Calculated properties

Calculations on CrCo3 (P4/mmm, No. 123) with DFT-r2SCAN yield a unit-cell edge length a of 2.453 Å and a lattice constant c of 7.261 Å.
With DFT-r2SCAN, we obtain for the neutral aluminum self-interstitial (Al_i) in InAl5Sb6 (P3m1, No. 156) (supercell size: 48 atoms, reference: pure elements) a defect formation energy of 2.7 eV.
Calculations on YScAgCu(110) (P4mm, No. 99) (slab thickness = 11.9 Å) with HSEsol yield an electron work function of 3.4 eV.
Calculations on chlorine substituting for oxygen (ClO) (2-fold site) in NaBiHf2O6 (C2/m, No. 12) (1/18 substitution) with MS0 yield a total spin moment per cell of 1.003 Bohr magnetons and a max. atomic spin moment m_s of 0.348 Bohr magnetons.